Q: What does r²SCAN+rVV10 give for acetylacetone (enol) adsorbed on Ge(111), with one Cl on each top Ge atom (coverage 0.80 per nm², intact)?
A: The shortest nonbonded O···Cl distance between adsorbate O and surface Cl is 3.11 Å.